Calculated properties

Sc5SiSe4S (space group C2/m, no. 12), (001) in-plane biaxial strain of -1% by v2-sregTM -> calculated band gap 0.00 eV
InAg2ZnLa4 (space group R-3m, no. 166) by DFT (PBEsol) -> calculated band gap 0.00 eV
Pb2NaYS4 (space group P2/m, no. 10) by HSE06 hybrid DFT -> calculated band gap 1.92 eV
RhCaSe3 (space group Cmcm, no. 63) by vdW-DF-cx -> calculated band gap 0.00 eV
Al4As3Sb (space group R3m), +2% uniaxial strain along [0001] by HSEsol -> calculated band gap 1.07 eV
PtHfSe4 (space group C2/m, no. 12) by HSEsol -> calculated band gap 0.46 eV
RhTeBr (space group P3m1, no. 156) by r2SCAN meta-GGA -> calculated band gap 0.98 eV
Pb3O4 (space group Pbam), -0.5% uniaxial strain along [100] by HSEsol+SOC -> calculated band gap 1.91 eV; vs expt.: unstrained Pb3O4 (red lead, P42/mbc): band gap 2.14 eV
Ca2Ni3CuGaSi (space group P3m1) by SOGGA -> calculated band gap 0.00 eV
MoBiN2 (space group R-3m, no. 166) by DFT-LDA -> calculated band gap 0.00 eV
Ge3PO4F3 (space group P1, no. 1) by evGW@r²SCAN -> calculated band gap 7.31 eV
Li4SiGeS6 (space group P1, no. 1) by evGW0@r²SCAN -> calculated band gap 4.88 eV
ZnN6 (space group C2, no. 5), (001)-plane biaxial strain: -3%, cell clamped out of plane by r2SCAN meta-GGA -> calculated band gap 3.62 eV
Cr3Ge (space group Fm-3m, no. 225), (111) in-plane biaxial strain of +1% by r2SCAN meta-GGA -> calculated band gap 0.00 eV; vs expt.: unstrained Cr3Ge (A15, Pm-3n): band gap 0 eV (a metal, no gap)
Ba3SrMg4 (space group P4/mmm), -1.5% uniaxial strain along [001] by DFT-LDA -> calculated band gap 0.00 eV
MgS (space group P63mc, no. 186) by PBE0 -> calculated band gap 5.28 eV
pseudobrookite TiSc2O5, (001) in-plane biaxial strain of +2.4% by SOGGA11 -> calculated band gap 3.24 eV
PF3 (space group Ama2, no. 40), (100) in-plane biaxial strain of +1.5% by HSE06+D3 -> calculated band gap 7.31 eV
Rh3Ta (space group P63/mmc, no. 194), lattice fixed to that of TaCo3 by HSE06 hybrid DFT -> calculated band gap 0.00 eV
C10H8Br2F2N2Pd (space group P-1) by HSEsol -> calculated band gap 3.75 eV
MoW2NbS8 (space group P3m1, no. 156), +2.4% [1-100] uniaxial strain by HSE06 hybrid DFT -> calculated band gap 0.00 eV
Bi3Ag7 (space group C2/m, no. 12) by HSE06 hybrid DFT -> calculated band gap 0.00 eV
MgSr3Ba4Ge4 (space group Pm, no. 6), lattice fixed to that of Ba4Sr3MgSi4 by r²SCAN0 -> calculated band gap 1.24 eV
CdAg2SiS2Se2 (space group C2, no. 5), (001) in-plane biaxial strain of +1.6% by HSE06 hybrid DFT -> calculated band gap 1.73 eV